Simulation summary

## ZrO2:Si (6.25 cat%) in the monoclinic P21/c phase, clamped to the polar phase's (111) plane at +1% biaxial strain, in its own lowest orientation, one quasi-random Zr30Si2O64 cell
DFT (r2SCAN) results
remark: not checked against measurements; the monoclinic phase is strongly distorted
minimum pseudocubic lattice parameter: 5.079 angstrom
second-longest pseudocubic lattice parameter: 5.251 angstrom
longest pseudocubic lattice parameter: 5.471 angstrom